Computed values

PBEsol predicts that rock-salt MgO with 1 Be for Mg in 16 formula units (stress-free) (remark: not checked against measurements) has an E − [0.937 E(rs-MgO) + 0.063 E(wz-BeO)] of 100.9 meV per formula unit.